First-principles data

crystal, space group, case, experimental value, theory, remark, result
Cu2Na2SeTe, #187, -, -, PET-MAD-S 1.6 (machine-learned potential), -, formation enthalpy -0.7 eV per atom
Zn2CdBeS4, #160, "(0001) biaxial strain, ε = +3%", -, DSH, -, computed Eg^dir 3.512 eV
Heusler Co2MnGe, -, P = 5 GPa, -, HISS, doubtful, lowest optical phonon frequency at Γ (imaginary shown as negative) 186.5 cm-1
HgP2, #33, -, -, MN15-L, -, hole effective mass (harmonic mean over directions) 0.445 m₀
AgPdLu2, #123, -, -, GGA-PBEsol, -, elastic modulus C33 122.3 GPa; elastic modulus C44 43.37 GPa; Voigt-Reuss-Hill Poisson ratio ν_VRH 0.328; longitudinal sound velocity vl (polycrystalline) 3.558 km/s; polycrystalline shear wave velocity 1.798 km/s; ΘD (elastic) 219.3 K
MgH4O2Br2, #12, -, -, r2SCAN meta-GGA, -, density ρ 2.548 g cm⁻³; mean nearest-neighbour (NN) spacing 1.397 Å; cell length a 9.376 Å; b 8.633 Å; lattice parameter c 3.877 Å; lattice parameter β (conventional cell) 113.9 °
AuAgS2, #12, -1% uniaxial deformation along [100], -, r2SCAN+D3(BJ), -, DOS near EF (about ±0.2 eV) 0.102 states/eV per atom; strain energy 0.171 meV per atom; σ_uniaxial (tensile > 0) -0.270 GPa
ordered Sn0.4375Ge0.5625, #156, -, -, GGA-PBEsol, -, atomic volume 28 Å^3/atom
Ti3Pd5, P4/mmm, -1.5% biaxial strain in the (001) plane, -, HISS, -, atomic volume 15 Å^3/atom
B31 nickel monosilicide, -, -, -, PBEsol+DMFT, -, maximum long-time d-shell magnetic moment in the paramagnetic phase 0.019 μB; largest instantaneous d-electron local moment 0.973 μB; quasiparticle mass enhancement 1.105
SnPt3Ca2, #166, -, -, GGA-PBEsol, without LO-TO splitting, ω_max(Γ) 238 cm-1
dimagnesium titanate (Mg2TiO4), #12, using the Mg2HfO4 cell parameters, "unstrained Mg2TiO4 (cubic, Fd-3m): refractive index = 1.959 (at 589 nm)", GGA-PBEsol, -, lowest optical phonon frequency at Γ (imaginary shown as negative) -288.6 cm-1; mean electronic dielectric constant ε∞ 4.318; orientationally averaged refractive index in the long-wavelength limit 2.078
AgScSe2, #156, -, -, DFT-LDA, -, computed energy band gap 0.9 eV
Nb2WTaC4, #25, using the TaWMo2C4 cell parameters, -, HSE12s+SOC, -, computed energy band gap 0.0 eV
TaPdGe, P63mc, -, -, GGA-PBEsol, -, lowest optical phonon frequency at Γ (imaginary shown as negative) 55.11 cm-1
TiHgCu2Se4, #121, -, -, HSE06 hybrid DFT, -, formation enthalpy -0.6 eV per atom